Computed values

Compound & Case & Theory & net dipole moment [D] \\
\hline
gaseous iBu & name: isobutyl radical & ωB97M-V without VV10//ωB97X-D3(BJ) & 0.35 \\